Relaxed structures from a DFT study of these cases:
- an O vacancy with added H near the interface of amorphous Al2O3 on β-Ga2O3(-201)
- an O vacancy near the interface of amorphous Al2O3 on β-Ga2O3(-201)

They can include metastable forms and reference structures, such as a clean host or a free molecule. Learned potentials proposed many of the starting structures, and made any amorphous part.

A periodic cell (Al48Ga60HO161, charge +1), relaxed in r2SCAN:
270
Lattice="10.5862 0 0 0.3246 10.5813 0 0 0 25.3893" pbc="T T T"
Al 0.474 9.922 0.023
Ga 5.988 8.676 0.131
Ga 3.689 6.653 0.219
Ga 7.831 0.142 0.418
Ga 9.886 2.242 0.352
Ga 1.698 4.225 0.449
O 3.386 4.852 0.814
O 5.462 6.935 0.776
O 7.62 9.072 1.035
O 0.991 2.659 1.081
O 0.416 5.514 1.064
O 8.411 6.135 1.147
O 4.776 9.952 1.101
O 9.6 0.459 1.169
O 3.888 1.907 1.243
O 6.207 4.02 1.169
O 6.663 1.435 1.265
O 2.619 7.691 1.276
O 10.5 8.484 1.298
O 1.858 10.422 1.307
O 8.804 3.379 1.391
Ga 6.46 5.877 2.024
Ga 4.346 3.758 2.089
Ga 2.086 1.594 2.232
Ga 1.05 7.181 2.24
Ga 8.703 8.014 2.182
Ga 3.223 9.27 2.165
Ga 5.075 0.788 2.427
Ga 7.275 2.892 2.491
Ga 9.386 4.942 2.464
Ga 10.851 10.105 2.625
O 4.942 5.306 3.131
O 2.766 3.208 3.159
O 7.128 7.352 3.151
O 3.322 0.377 3.299
O 5.51 2.518 3.339
O 9.902 6.709 3.254
O 7.675 4.634 3.354
O 2.078 6.027 3.426
O 4.295 8.181 3.415
O 1.497 8.825 3.403
O 0.636 1.07 3.485
O 9.269 9.438 3.451
O 6.464 10.247 3.509
O 8.336 1.757 3.597
O 10.525 3.922 3.558
Ga 3.788 6.492 3.96
Ga 5.995 8.526 4.015
Ga 10.018 2.258 4.149
Ga 1.661 4.355 4.068
Ga 7.805 0.091 4.155
Ga 9.757 6.878 5.126
Ga 3.194 0.515 5.156
Ga 5.379 2.643 5.198
Ga 7.563 4.766 5.205
Ga 1.383 8.949 5.244
O 4.895 0.953 5.721
O 9.268 5.204 5.728
O 0.851 7.275 5.743
O 7.077 3.079 5.752
O 3.067 9.427 5.755
O 4.224 3.836 5.945
O 1.494 4.484 5.935
O 6.41 5.956 5.947
O 3.667 6.601 5.869
O 8.61 8.05 5.946
O 5.864 8.703 5.899
O 7.689 0.253 5.996
O 2.062 1.71 5.965
O 9.873 2.386 5.997
O 10.794 10.161 5.98
Ga 4.853 5.377 6.943
Ga 4.1 8.345 6.94
Ga 0.504 1.129 6.984
Ga 8.108 2.021 7.009
Ga 2.678 3.248 6.973
Ga 10.291 4.139 6.984
Ga 1.9 6.229 6.956
Ga 7.055 7.484 6.956
Ga 9.235 9.582 6.983
Ga 6.256 10.475 6.97
O 9.316 0.77 8.002
O 6.548 1.437 8.007
O 0.917 2.897 7.994
O 8.734 3.565 8.017
O 3.104 5.019 7.99
O 0.353 5.652 8.013
O 5.278 7.118 7.979
O 2.531 7.771 7.966
O 7.459 9.222 7.989
O 4.718 9.881 7.987
O 1.537 0.061 8.222
O 3.718 2.188 8.213
O 5.887 4.32 8.219
O 8.082 6.423 8.221
O 10.268 8.521 8.227
Ga 3.238 0.5 8.754
Ga 5.403 2.639 8.78
Ga 7.576 4.756 8.795
Ga 9.778 6.842 8.79
Ga 1.383 8.955 8.769
Ga 0.776 3.046 9.847
Ga 5.164 7.247 9.839
Ga 7.342 9.356 9.845
Ga 9.189 0.904 9.854
Ga 2.969 5.149 9.854
O 0.295 1.362 10.413
O 2.476 3.469 10.413
O 6.85 7.684 10.437
O 9.027 9.805 10.425
O 4.655 5.589 10.452
O 3.112 0.627 10.622
O 8.028 2.104 10.628
O 5.284 2.765 10.649
O 10.208 4.239 10.639
O 3.998 8.418 10.644
O 1.254 9.087 10.635
O 6.176 10.561 10.609
O 7.463 4.889 10.668
O 1.828 6.33 10.695
O 9.658 6.986 10.663
Ga 1.345 0.275 11.615
Ga 6.47 1.52 11.63
Ga 3.52 2.398 11.647
Ga 8.655 3.65 11.644
Ga 4.631 9.976 11.615
Ga 5.692 4.516 11.69
Ga 0.243 5.768 11.698
Ga 7.888 6.623 11.7
Ga 2.436 7.871 11.677
Ga 10.081 8.73 11.657
O 1.977 1.796 12.642
O 10.698 10.287 12.621
O 4.718 1.165 12.711
O 6.914 3.293 12.727
O 4.12 3.943 12.664
O 6.32 6.052 12.708
O 8.525 8.164 12.68
O 2.871 9.605 12.682
O 7.494 0.448 12.842
O 9.681 2.584 12.844
O 9.101 5.411 12.783
O 0.661 7.545 12.802
O 5.661 8.916 12.847
O 1.269 4.677 12.873
O 3.428 6.862 13.036
Ga 9.2 0.893 13.329
Ga 0.799 2.987 13.369
Ga 2.95 5.117 13.437
Ga 5.172 7.261 13.446
Ga 7.353 9.348 13.395
Al 2.806 9.744 14.445
Al 4.657 1.224 14.508
Al 6.861 3.38 14.515
Al 9.112 5.497 14.602
Al 0.384 7.757 14.636
H 2.769 7.406 14.846
O 6.287 1.76 14.999
O 4.445 10.163 14.969
O 8.51 3.872 15.103
O 10.731 6.027 15.144
O 2.205 8.156 15.124
O 1.297 0.211 15.157
O 9.072 0.945 15.172
O 0.715 2.897 15.2
O 5.622 4.522 15.19
O 7.257 9.464 15.249
O 3.5 2.325 15.338
O 2.851 5.103 15.263
O 7.957 6.676 15.313
O 5.277 7.376 15.318
Al 6.375 6.052 15.901
Al 1.841 1.712 15.992
Al 7.308 0.652 16.086
Al 4.027 3.91 16.095
Al 9.637 2.722 16.197
Al 5.517 9.063 16.187
Al 10.518 10.319 16.156
Al 8.336 8.298 16.442
Al 1.328 5.202 16.456
O 5.657 0.139 17.059
O 0.087 1.388 17.099
O 7.97 2.182 17.094
O 10.473 4.179 17.178
O 8.744 10.125 17.187
O 3.96 9.089 17.328
O 2.652 4.242 17.437
O 6.841 5.223 17.385
O 1.415 6.82 17.406
O 6.696 8.087 17.351
O 2.595 1.082 17.548
O 1.042 9.51 17.473
Al 2.371 8.332 17.606
O 5.063 3.462 17.653
O 9.186 7.146 17.669
Al 4.106 0.21 17.925
Al 6.933 3.351 18.074
Al 1.049 0.505 18.296
Al 8.107 5.884 18.361
Al 10.686 7.332 18.633
Al 3.816 4.121 18.728
Al 7.817 0.564 18.788
Al 10.19 4.079 18.907
O 8.43 4.215 18.948
Al 6.659 8.281 19.127
O 6.619 1.9 19.183
O 2.333 8.055 19.468
O 10.652 5.732 19.555
O 4.372 0.461 19.676
O 4.213 5.567 19.662
O 7.483 6.792 19.728
O 7.602 9.636 19.676
O 9.187 0.688 19.843
O 0.472 2.868 19.842
O 4.999 8.352 19.755
O 10.363 8.555 19.878
O 1.194 0.191 19.954
O 3.493 2.951 20.009
Al 3.711 7.186 20.142
Al 5.221 2.07 20.304
Al 1.944 3.066 20.822
Al 1.264 9.134 20.831
Al 4.437 9.732 20.809
Al 10.537 1.281 20.91
Al 9.079 9.609 20.855
O 5.834 3.711 20.983
Al 0.326 5.809 21.305
Al 5.052 5.281 21.363
Al 7.996 6.486 21.405
O 1.668 4.657 21.663
O 9.247 5.228 21.835
O 4.107 6.851 21.82
O 2.93 9.416 21.76
O 0.967 7.329 21.93
O 8.676 8.028 21.901
O 10.61 10.223 21.889
O 5.404 1.467 21.992
O 1.572 1.822 21.957
O 6.422 6.234 22.089
O 5.556 9.322 22.103
O 9.499 2.201 22.226
O 8.161 10.549 22.297
Al 6.182 0.068 22.762
Al 5.621 3.124 22.788
O 4.296 4.392 22.77
Al 5.506 7.644 22.845
Al 8.9 3.724 22.908
Al 9.267 0.642 23.222
Al 2.655 4.748 23.175
O 7.205 3.701 23.503
Al 3.127 9.41 23.561
Al 1.75 1.712 23.685
Al 1.012 7.373 23.686
Al 8.651 8.283 23.662
O 6.945 7.961 23.989
O 3.076 0.53 24.098
O 2.067 3.4 24.153
O 2.211 6.138 24.19
O 9.901 7.029 24.195
O 4.288 8.159 24.191
O 1.54 8.951 24.238
O 0.247 1.014 24.348
O 5.291 2.411 24.425
O 9.775 4.145 24.403
O 9.43 9.717 24.388
O 6.229 10.494 24.514
O 8.273 1.659 24.667
Al 4.507 0.963 25.159
Al 6.84 2.881 25.169
Al 9.611 5.662 25.284

A periodic cell (Al48Ga60HO161, charge +1), relaxed in r2SCAN:
270
Lattice="10.5862 0 0 0.3246 10.5813 0 0 0 25.3893" pbc="T T T"
Al 0.465 9.921 0.035
Ga 5.975 8.663 0.128
Ga 3.686 6.639 0.236
Ga 7.828 0.132 0.423
Ga 9.88 2.238 0.357
Ga 1.693 4.217 0.461
O 3.383 4.839 0.828
O 5.455 6.926 0.788
O 7.613 9.058 1.03
O 0.984 2.653 1.091
O 0.405 5.502 1.076
O 4.77 9.943 1.103
O 9.592 0.455 1.178
O 3.886 1.899 1.245
O 6.205 4.009 1.167
O 8.393 6.122 1.165
O 6.657 1.424 1.264
O 2.612 7.684 1.283
O 10.492 8.48 1.308
O 1.851 10.418 1.316
O 8.806 3.378 1.398
Ga 6.46 5.87 2.031
Ga 4.345 3.748 2.096
Ga 2.082 1.588 2.237
Ga 8.694 8.011 2.189
Ga 3.216 9.265 2.17
Ga 1.043 7.177 2.251
Ga 5.07 0.782 2.428
Ga 7.272 2.887 2.49
Ga 9.382 4.937 2.483
Ga 10.845 10.101 2.634
O 4.941 5.298 3.136
O 2.764 3.199 3.167
O 7.124 7.349 3.159
O 3.318 0.373 3.301
O 5.507 2.514 3.339
O 9.897 6.707 3.261
O 7.668 4.628 3.36
O 2.075 6.02 3.429
O 4.29 8.177 3.417
O 1.492 8.821 3.409
O 0.631 1.064 3.493
O 9.261 9.435 3.457
O 6.46 10.244 3.509
O 8.331 1.754 3.599
O 10.523 3.917 3.568
Ga 3.786 6.486 3.962
Ga 5.989 8.524 4.017
Ga 1.66 4.349 4.074
Ga 7.797 0.091 4.158
Ga 10.013 2.254 4.154
Ga 9.751 6.883 5.132
Ga 3.188 0.521 5.158
Ga 5.374 2.648 5.197
Ga 7.556 4.769 5.209
Ga 1.378 8.953 5.25
O 4.889 0.959 5.72
O 9.261 5.208 5.73
O 0.845 7.279 5.745
O 7.071 3.083 5.754
O 3.062 9.433 5.756
O 4.219 3.843 5.941
O 1.489 4.488 5.937
O 6.404 5.964 5.943
O 3.662 6.606 5.868
O 8.603 8.057 5.947
O 5.858 8.71 5.899
O 7.683 0.26 5.997
O 2.058 1.717 5.966
O 9.868 2.391 6
O 10.789 10.168 5.981
Ga 4.848 5.384 6.941
Ga 4.096 8.352 6.939
Ga 0.499 1.136 6.984
Ga 8.102 2.029 7.012
Ga 2.675 3.255 6.973
Ga 10.286 4.145 6.985
Ga 1.896 6.233 6.955
Ga 7.048 7.49 6.955
Ga 9.229 9.59 6.982
Ga 6.25 10.484 6.97
O 9.311 0.779 8.003
O 6.543 1.444 8.011
O 0.914 2.904 7.995
O 8.729 3.573 8.02
O 3.102 5.026 7.988
O 0.348 5.659 8.011
O 5.274 7.127 7.974
O 2.525 7.778 7.962
O 7.454 9.232 7.986
O 4.713 9.891 7.984
O 1.533 0.07 8.221
O 3.714 2.199 8.213
O 5.885 4.327 8.214
O 8.075 6.431 8.218
O 10.261 8.53 8.223
Ga 3.234 0.51 8.752
Ga 5.399 2.651 8.783
Ga 7.571 4.765 8.797
Ga 9.773 6.851 8.784
Ga 1.378 8.962 8.764
Ga 0.778 3.057 9.847
Ga 5.159 7.265 9.833
Ga 7.336 9.375 9.839
Ga 9.184 0.92 9.852
Ga 2.972 5.163 9.851
O 0.289 1.375 10.414
O 2.472 3.488 10.419
O 4.66 5.603 10.441
O 6.844 7.703 10.429
O 9.02 9.823 10.423
O 5.851 0 10.607
O 3.107 0.654 10.618
O 8.029 2.124 10.629
O 10.21 4.249 10.64
O 3.989 8.45 10.606
O 1.242 9.098 10.627
O 5.281 2.789 10.652
O 7.462 4.906 10.67
O 1.819 6.344 10.67
O 9.653 6.998 10.655
Ga 1.342 0.293 11.61
Ga 6.465 1.545 11.626
Ga 8.656 3.665 11.645
Ga 10.077 8.743 11.645
Ga 4.622 9.995 11.601
Ga 3.519 2.425 11.655
Ga 5.685 4.544 11.702
Ga 0.249 5.78 11.68
Ga 7.878 6.642 11.69
Ga 2.443 7.883 11.652
O 1.973 1.821 12.643
O 10.696 10.295 12.624
O 4.718 1.185 12.705
O 6.918 3.315 12.73
O 4.113 3.972 12.673
O 6.321 6.076 12.717
O 8.519 8.182 12.67
O 2.86 9.624 12.65
O 7.496 0.478 12.836
O 9.104 5.432 12.769
O 0.66 7.548 12.782
O 5.649 8.929 12.83
O 9.692 2.605 12.852
O 1.256 4.718 12.907
O 3.446 6.866 12.954
Ga 9.205 0.913 13.326
Ga 0.81 3.013 13.389
Ga 7.34 9.375 13.352
Ga 2.949 5.171 13.451
Ga 5.148 7.28 13.455
Al 2.773 9.746 14.41
Al 4.651 1.224 14.5
Al 6.871 3.398 14.518
Al 9.11 5.516 14.567
Al 0.465 7.76 14.592
O 4.428 10.164 14.934
O 6.279 1.78 14.997
O 1.292 0.269 15.135
O 8.525 3.9 15.092
O 2.138 8.248 15.137
O 9.072 0.978 15.173
O 0.732 2.944 15.233
O 5.652 4.542 15.212
O 10.696 6.067 15.215
O 7.242 9.508 15.216
O 2.87 5.061 15.269
O 7.996 6.705 15.332
O 5.321 7.388 15.315
O 3.515 2.318 15.353
Al 6.409 6.075 15.921
Al 1.855 1.73 16.011
Al 7.293 0.701 16.095
Al 4.061 3.898 16.093
Al 5.508 9.075 16.144
Al 10.521 10.354 16.133
Al 9.64 2.741 16.207
Al 8.329 8.414 16.339
Al 1.392 5.144 16.447
H 9.848 6.622 16.855
Al 2.338 8.321 16.92
O 5.631 0.128 17.045
O 0.092 1.376 17.118
O 7.971 2.234 17.069
O 10.477 4.205 17.201
O 8.706 10.165 17.195
O 6.763 8.091 17.337
O 3.939 9.051 17.256
O 2.658 4.169 17.437
O 6.905 5.235 17.397
O 1.53 6.783 17.375
O 1.04 9.458 17.432
O 2.592 1.042 17.55
O 9.382 7.051 17.611
O 5.093 3.486 17.661
Al 4.083 0.152 17.92
Al 6.949 3.358 18.088
Al 1.06 0.429 18.29
Al 8.168 5.858 18.393
Al 3.821 4.093 18.732
Al 7.805 0.535 18.819
Al 0.528 7.383 18.834
Al 10.235 4.079 18.937
O 8.468 4.209 18.991
Al 6.633 8.28 19.115
O 6.623 1.888 19.171
O 10.739 5.72 19.587
O 4.372 0.426 19.667
O 4.2 5.541 19.662
O 7.569 6.84 19.696
O 2.131 7.874 19.674
O 4.937 8.327 19.713
O 7.567 9.628 19.697
O 9.176 0.671 19.863
O 0.488 2.85 19.863
O 10.32 8.555 19.913
O 1.184 0.146 19.956
O 3.498 2.919 20.008
Al 3.649 7.15 20.138
Al 5.218 2.043 20.295
Al 1.958 3.043 20.842
Al 4.423 9.705 20.81
Al 10.542 1.261 20.913
Al 1.242 9.11 20.898
Al 9.068 9.595 20.875
O 5.829 3.691 20.973
Al 5.049 5.268 21.353
Al 0.342 5.781 21.352
Al 8.021 6.497 21.399
O 1.685 4.63 21.692
O 9.248 5.217 21.836
O 4.106 6.834 21.816
O 2.928 9.41 21.784
O 8.665 8.032 21.934
O 10.608 10.221 21.916
O 5.394 1.448 21.984
O 1.58 1.795 21.967
O 6.43 6.235 22.035
O 0.909 7.303 22.015
O 5.57 9.293 22.077
O 9.504 2.193 22.231
O 8.155 10.554 22.301
Al 6.174 0.049 22.754
Al 5.62 3.106 22.78
O 4.309 4.385 22.775
Al 5.501 7.625 22.833
Al 8.895 3.713 22.908
Al 9.261 0.637 23.229
Al 2.671 4.734 23.198
O 7.199 3.689 23.499
Al 3.116 9.393 23.581
Al 1.747 1.698 23.697
Al 8.639 8.263 23.695
Al 0.991 7.35 23.754
O 6.929 7.929 23.994
O 3.068 0.513 24.113
O 2.074 3.383 24.168
O 2.211 6.117 24.221
O 9.875 7.014 24.245
O 4.285 8.146 24.191
O 1.531 8.938 24.265
O 0.241 1.007 24.36
O 5.286 2.393 24.419
O 9.767 4.13 24.406
O 9.417 9.71 24.398
O 6.215 10.473 24.506
O 8.267 1.653 24.673
Al 4.502 0.949 25.162
Al 6.83 2.868 25.167
Al 9.588 5.633 25.307

A periodic cell (Al48Ga60HO161, charge +3), relaxed in HSE06:
270
Lattice="10.5862 0 0 0.3246 10.5813 0 0 0 25.3893" pbc="T T T"
Al 0.404 9.961 0.037
Ga 5.922 8.716 0.144
Ga 3.627 6.685 0.23
Ga 7.774 0.18 0.441
Ga 9.828 2.263 0.385
Ga 1.626 4.248 0.481
O 3.319 4.884 0.791
O 5.399 6.972 0.762
O 7.571 9.098 1.015
O 0.935 2.675 1.088
O 0.349 5.542 1.065
O 4.718 9.982 1.113
O 9.542 0.485 1.172
O 6.157 4.052 1.182
O 8.351 6.165 1.162
O 6.614 1.469 1.269
O 3.837 1.937 1.262
O 2.564 7.726 1.277
O 10.446 8.515 1.295
O 1.799 10.45 1.316
O 8.75 3.416 1.386
Ga 6.406 5.916 2.009
Ga 4.295 3.794 2.08
Ga 2.038 1.621 2.248
Ga 0.999 7.213 2.24
Ga 8.652 8.046 2.182
Ga 3.172 9.299 2.169
Ga 5.029 0.818 2.434
Ga 7.229 2.928 2.499
Ga 9.337 4.973 2.469
Ga 10.812 10.129 2.632
O 2.715 3.249 3.14
O 4.891 5.34 3.105
O 7.076 7.384 3.131
O 3.282 0.403 3.306
O 5.475 2.538 3.346
O 9.865 6.735 3.255
O 7.643 4.651 3.369
O 2.037 6.058 3.426
O 4.251 8.209 3.42
O 1.456 8.849 3.402
O 9.223 9.47 3.437
O 0.587 1.097 3.483
O 6.424 10.273 3.51
O 8.295 1.788 3.6
O 10.482 3.951 3.558
Ga 3.748 6.518 3.95
Ga 5.954 8.552 4.005
Ga 7.766 0.12 4.144
Ga 9.978 2.288 4.145
Ga 1.618 4.386 4.06
Ga 9.765 6.87 5.126
Ga 3.204 0.506 5.16
Ga 5.393 2.631 5.2
Ga 7.573 4.755 5.213
Ga 1.391 8.943 5.239
O 4.899 0.949 5.734
O 9.271 5.203 5.74
O 0.853 7.275 5.747
O 7.08 3.077 5.772
O 3.069 9.425 5.762
O 1.498 4.482 5.932
O 3.672 6.598 5.866
O 5.867 8.695 5.898
O 7.696 0.247 5.992
O 2.079 1.701 5.973
O 9.88 2.387 6
O 4.247 3.823 5.954
O 6.426 5.944 5.961
O 8.622 8.038 5.951
O 10.812 10.151 5.992
Ga 2.694 3.242 6.947
Ga 4.866 5.371 6.921
Ga 7.066 7.477 6.938
Ga 4.11 8.336 6.936
Ga 0.515 1.129 6.96
Ga 8.125 2.014 7.011
Ga 10.303 4.138 6.987
Ga 1.908 6.227 6.95
Ga 9.241 9.577 6.954
Ga 6.27 10.462 6.966
O 9.337 0.766 8.002
O 6.572 1.419 8.007
O 0.94 2.896 7.995
O 8.751 3.558 8.026
O 3.128 5.005 7.968
O 0.36 5.654 8.008
O 5.289 7.105 7.982
O 2.535 7.775 7.957
O 7.474 9.209 7.985
O 4.732 9.872 7.983
O 1.546 0.081 8.229
O 3.731 2.196 8.228
O 5.897 4.327 8.243
O 8.085 6.426 8.235
O 10.261 8.53 8.226
Ga 3.258 0.497 8.721
Ga 5.433 2.629 8.748
Ga 1.378 8.97 8.715
Ga 7.597 4.753 8.781
Ga 9.786 6.849 8.766
Ga 9.25 0.866 9.842
Ga 0.851 2.994 9.836
Ga 3.055 5.08 9.809
Ga 5.239 7.185 9.832
Ga 7.406 9.308 9.832
O 0.343 1.332 10.446
O 2.539 3.433 10.445
O 9.073 9.783 10.448
O 4.701 5.549 10.493
O 6.904 7.65 10.459
O 3.178 0.583 10.61
O 5.379 2.71 10.63
O 1.901 6.271 10.599
O 1.279 9.082 10.602
O 6.256 10.49 10.646
O 8.121 2.056 10.676
O 10.293 4.181 10.665
O 7.535 4.864 10.68
O 9.706 6.967 10.659
O 4.073 8.348 10.659
Ga 2.468 7.841 11.51
Ga 1.391 0.237 11.617
Ga 6.552 1.459 11.612
Ga 3.618 2.301 11.588
Ga 0.324 5.731 11.587
Ga 4.687 9.927 11.604
Ga 8.73 3.618 11.651
Ga 5.815 4.465 11.656
Ga 7.936 6.604 11.731
Ga 10.115 8.707 11.675
O 2.062 1.77 12.643
O 4.296 3.797 12.649
O 4.815 1.114 12.699
O 7.034 3.277 12.746
O 6.314 6.038 12.715
O 0.828 7.432 12.669
O 8.576 8.148 12.71
O 2.905 9.572 12.651
O 10.749 10.237 12.681
O 9.181 5.408 12.8
O 7.563 0.426 12.89
O 9.778 2.591 12.882
O 1.394 4.705 12.884
O 5.657 8.859 12.865
O 3.31 6.783 13.126
Ga 9.266 0.904 13.33
Ga 0.904 2.989 13.338
Ga 3.153 4.914 13.374
Ga 7.355 9.32 13.375
Ga 5.131 7.22 13.469
Al 1.592 6.921 14.181
Al 2.819 9.775 14.4
Al 4.766 1.219 14.485
Al 6.979 3.359 14.522
Al 9.269 5.539 14.597
O 6.388 1.749 15.045
O 4.455 10.206 14.967
O 0.372 5.95 15.082
O 2.241 8.254 15.145
O 1.339 0.295 15.156
O 9.211 1.123 15.202
O 0.894 2.968 15.203
O 8.619 3.892 15.176
O 5.737 4.51 15.186
O 2.942 5.136 15.198
O 7.19 9.474 15.217
O 3.634 2.364 15.306
O 5.371 7.336 15.315
O 8.11 6.699 15.355
Al 6.483 6.038 15.886
Al 2.027 1.766 15.974
Al 7.353 0.55 16.109
Al 9.852 2.785 16.117
Al 4.134 3.939 16.086
Al 5.557 9.045 16.138
Al 10.664 10.56 16.193
Al 1.403 5.12 16.451
Al 8.367 8.148 16.545
O 9.12 9.765 16.697
Al 2.369 8.335 16.941
O 5.733 0.056 17.126
O 0.191 1.469 17.166
O 10.527 4.187 17.189
O 1.58 6.773 17.342
O 3.976 9.052 17.252
O 7.859 1.868 17.362
O 2.687 4.166 17.356
O 6.939 5.241 17.382
O 6.748 8.059 17.37
O 1.124 9.545 17.392
O 2.713 1.074 17.52
O 5.08 3.577 17.657
O 9.354 7.098 17.71
Al 4.163 0.124 17.945
Al 6.896 3.409 18.116
Al 1.208 0.509 18.287
Al 8.179 5.922 18.408
Al 3.782 4.163 18.723
Al 0.412 7.27 18.672
Al 10.191 4.083 18.914
O 8.441 4.21 18.944
Al 7.6 0.861 18.974
Al 6.582 8.327 19.133
H 10.155 9.379 19.067
O 6.439 2.11 19.338
O 10.673 5.724 19.584
O 1.996 7.908 19.64
O 7.505 9.755 19.61
O 4.304 0.491 19.693
O 4.096 5.612 19.66
O 7.475 6.865 19.721
O 4.868 8.405 19.704
O 10.212 8.684 19.741
O 1.075 0.169 19.933
O 9.058 0.735 19.893
O 0.425 2.877 19.866
O 3.38 3.001 19.994
Al 3.554 7.227 20.112
Al 5.028 2.17 20.402
Al 4.364 9.763 20.826
Al 10.469 1.317 20.925
Al 1.861 3.119 20.872
Al 1.199 9.148 20.919
Al 8.875 9.764 20.964
O 5.667 3.795 21.064
Al 4.927 5.373 21.404
Al 0.246 5.83 21.352
Al 7.914 6.569 21.425
O 1.587 4.698 21.711
O 9.153 5.295 21.83
O 4.018 6.945 21.789
O 2.854 9.469 21.775
O 0.764 7.417 21.94
O 8.57 8.14 21.896
O 10.497 10.252 21.875
O 1.504 1.835 21.961
O 5.244 1.542 22.05
O 6.33 6.321 22.066
O 5.51 9.379 22.081
O 9.434 2.255 22.232
O 7.712 0.108 22.317
Al 6.056 0.156 22.8
Al 5.514 3.219 22.849
Al 5.421 7.713 22.846
Al 8.814 3.774 22.924
O 4.21 4.515 22.856
Al 2.558 4.798 23.233
Al 9.178 0.728 23.268
O 7.128 3.744 23.523
Al 3.05 9.454 23.59
Al 1.674 1.747 23.702
Al 0.898 7.432 23.708
Al 8.562 8.331 23.692
O 6.859 8.015 23.981
O 3 0.572 24.115
O 1.978 3.432 24.168
O 2.099 6.207 24.184
O 9.793 7.076 24.205
O 4.21 8.205 24.182
O 1.452 9.004 24.23
O 0.171 1.053 24.352
O 9.703 4.209 24.387
O 9.347 9.773 24.375
O 5.222 2.459 24.46
O 6.135 10.536 24.53
O 8.214 1.702 24.679
Al 4.433 1.005 25.181
Al 6.782 2.913 25.192
Al 9.538 5.697 25.294
